First-principles data

* Zr₂CAs in No. 194: r2SCAN+rVV10 D_calc 6.82 g/cm3, energy above the convex hull of competing phases 27 meV atom⁻¹, cohesive energy of the solid 6.85 eV/atom, DOS at E_F 0.52 per eV per atom